Q: What does PBEsol give for germanium diffusion along the coincidence-site-lattice interface between iridium (111) and titanium-terminated TiN(111) (domain-matched at 16:13 surface unit cells, 13.9° twist, TiN carrying strains of 0.8% and 0.8%) (remark: the same calculation in r2SCAN missed its lab check; an idealized interface; metastable, as the host can rebuild around the defect)?
A: The ΔE(Ge_Ir–V_Ir) vs. the lowest-energy Ge configuration there is 1.16 eV.